DFT results

| formula | space group | theory | electron effective mass m* [m0] |
|---|---|---|---|
| ScSbSe2Te | R3m | r2SCAN+rVV10 | 0.62 |